| Formula | Space group | System | Functional | Grain-interior phonon thermal conductivity parallel to a at 100 nm grain size [W/mK] | Lattice thermal conductivity along the b axis within a single 100 nm grain [W/mK] | Intragranular κ<sub>lat</sub> along the c axis (grain size 100 nm) [W/mK] |
|---|---|---|---|---|---|---|
| Bi2AsS2 | C2/m | at 300 K | r2SCAN+rVV10 | 0.83 | 2.6 | 0.85 |
| ZrTeSe<sub>4</sub> | P2/m | at a temperature of 300 K | r2SCAN+rVV10 | 0.61 | 3.1 | 2.6 |
| ScZnAgF<sub>6</sub> | P-31c | at a temperature of 300 K | r2SCAN | 1.6 | 1.6 | 0.89 |
| Zn<sub>2</sub>As<sub>2</sub>O<sub>7</sub> | C2/c | at a temperature of 300 K | r2SCAN | 1.6 | 2.0 | 2.3 |
| YSc<sub>3</sub>B<sub>4</sub>O<sub>12</sub> | P-1 | at a temperature of 300 K | r2SCAN | 5.9 | 5.1 | 5.2 |
| petedunnite (CaZnSi2O6) | C2/c | at 300 K | r2SCAN | 3.1 | 2.8 | 6.3 |
| TaBa<sub>3</sub>NaO<sub>6</sub> | R-3c | at a temperature of 300 K | r2SCAN | 2.4 | 2.4 | 2.6 |
| HfTaO3N | P21 | at 300 K | r2SCAN | 7.4 | 9.1 | 7.2 |